Simulation summary

AgYPo2 (space group R-3m); r2SCAN; computed band gap 0.95 eV
HfSnMgN (space group Cmcm); HSE06; computed band gap 0.00 eV
Ti₂HfIr₂CoAl₂ (space group P4̄m2); MACE-MPA-0 (machine-learned potential); elastic constant C44 73.96 GPa; Poisson's ratio (Hill average) 0.385; longitudinal speed of sound in a polycrystal 4.574 km/s; transverse speed of sound in a polycrystal 1.981 km/s; elastic Debye temperature 268.9 K
Mg₂LuWO₆ (space group C2/m); PET-OMAD-S (machine-learned potential) (remark: without LO-TO splitting); highest zone-center phonon 755 cm⁻¹